Calculated properties

CaPb(OH)4 (P2/m, #10) / r2SCAN+rVV10 / density: 4.57 g/cm³ / energy above competing phases: 39 meV/atom / cohesive energy: 4.15 eV/atom
Pt3B12S8 (R-3m, #166) / r²SCAN / density: 5.33 g/cm³ / cohesive energy: 5.32 eV/atom
Pt4Ge3P (Pm, #6) / PBE / density: 12.77 g/cm³ / energy above competing phases: 99 meV/atom / cohesive energy: 5.00 eV/atom / states at Fermi level: 0.33 per eV per atom
K2NaAlO3 (Cmme, #67) / r²SCAN / density: 2.76 g/cm³ / energy above competing phases: -23 meV/atom / cohesive energy: 4.34 eV/atom
double perovskite Cs2NaScBr6 / r2SCAN+rVV10 / density: 4.08 g/cm³ / energy above competing phases: -12 meV/atom / cohesive energy: 3.61 eV/atom
Hg2SiO4 (Fddd, #70) / r2SCAN+rVV10 / density: 8.49 g/cm³ / energy above competing phases: 11 meV/atom / cohesive energy: 4.08 eV/atom
RhSiAs (P2_1/c, #14) / r²SCAN / density: 7.09 g/cm³ / energy above competing phases: 123 meV/atom / cohesive energy: 4.81 eV/atom / states at Fermi level: 0.26 per eV per atom
KNaZnO2 (C2/c, #15) / r²SCAN / density: 3.55 g/cm³ / energy above competing phases: -13 meV/atom / cohesive energy: 3.34 eV/atom